{"formula": "bare Pt(111)", "case": "surface Pt atom (bonded to H and 9 Pt; level with the adsorbate-free surface's top heavy atom; one of 3 alike) beside the adsorbed product of the step Pt(MeCp)Me3 → C9H15Pt* + H* (Pt(MeCp)Me3 dissociates at a C-H bond of the ring's methyl), coverage 0.94 per nm²", "xc": "r2SCAN+rVV10", "remark": "the program warned about the relaxation's electronic state; the product may have lower forms", "bonded Pt–H distance [Å]": 1.86, "shortest Pt–Pt bond length [Å]": 2.74, "largest bond length d(Pt–Pt) [Å]": 2.86}